First-principles data

According to PBEsol on HSE06 geometries, a Ti-on-Sn substitution in rutile stannic oxide (charge +1, spin 1/2, about C2v symmetry, nucleus: Sn with 6 O at 2.06 to 2.09 Å, 3.73 Å from the atom with the most spin, mean of 2 alike) (remark: the isotropic part lacks core polarization) has an isotropic ¹¹⁹Sn hyperfine coupling a of 27.2 MHz and an axial ¹¹⁹Sn hyperfine coupling b (A∥ = a + 2b) of -0.28 MHz.